Within r2SCAN+U+rVV10, ZrVCl6 (P-31c, trigonal) is found to have a volume of 24.6 Å³ per atom. Li2TlRhF6 (C2/c) was studied in DFT-HSE06, where its calculated bandgap equals 4.17 eV. Sr2ZnBi5 (I4mm, tetragonal) was studied in r2SCAN+rVV10, where its resistivity × MFP, worst axis equals 21.9 ×10⁻¹⁶ Ω m². Within DFT-r2SCAN, Na2Mg(SeO4)2·2H2O (P-1) is found to have a conduction-band effective mass at 14° from [1−1−1] of 0.54 m_0, a conduction-band effective mass at 10° from [01−1] of 0.56 m_0 and a conduction-band effective mass at 15° from [111] of 0.58 m_0. Within DFT-r2SCAN, MgTiRh2 (P4/mmm, tetragonal) is found to have a volume of 14.7 Å³ per atom. YCr4Cm3O12 (Pm) was studied in r2SCAN+U, where its formation enthalpy equals -3.10 eV per atom. Within DFT-r2SCAN, Mg2Rh3Sn (P-3m1, trigonal) is found to have a formation enthalpy of -0.66 eV per atom. LuAl(BO3)2 (R-3, rhombohedral) was studied in DFT-r2SCAN, where its volume equals 9.5 Å³ per atom. Ni7In2GaAs2 (C2/m, monoclinic) was studied in DFT-r2SCAN, where its As-4p N(E_F) per eV per As atom equals 0.27. Within DFT-r2SCAN, ScCu2Si3 (C2/m) is found to have a Cu–Si nearest-neighbor distance of 2.25 angstrom and a Sc–Cu nearest-neighbor distance of 2.86 angstrom. Within DFT-r2SCAN, Cu2ZnZrS4 (I-42m, tetragonal) is found to have a S-site V_zz of -3.04 ×10²¹ V/m², an EFG asymmetry parameter η at the S site of 0.79, a magnitude of C_Q(S) of 5.10 MHz and a highest NQR transition frequency for S of 2.80 MHz. Within DFT-r2SCAN, Li2AgIn (F-43m, cubic) is found to have an average interband dielectric loss factor ε″ over the 800–2500 nm band of 17.